Task: estimate the RPBE on rescaled r2SCAN geometries result for P trapped at a vacancy of N in orthorhombic MoN (molybdenum mononitride) (space group Pnma) (P adjacent to 6 Mo and 6 N) (remark: not checked against measurements; the small cell strains the interstitial, raising its energy).
Answer: binding energy of interstitial P to the vacancy (positive if they attract, without zero-point energy) 3.89 eV and binding energy of interstitial P to the vacancy (positive if they attract, with zero-point energy from r2SCAN) 3.89 eV

Q: What does RPBE on rescaled r2SCAN geometries give for P trapped at a vacancy of Al in cubic Os-Al compound OsAl (space group Pm-3m) (P adjacent to 8 Os and 6 Al) (remark: not checked against measurements; the lone vacancy reconstructs, with one Os atom moved from its own site to a site of Al)?
A: The binding energy of interstitial P to the vacancy (positive if they attract, without zero-point energy) is 5.95 eV and the binding energy of interstitial P to the vacancy (positive if they attract, with zero-point energy from r2SCAN) is 6.00 eV.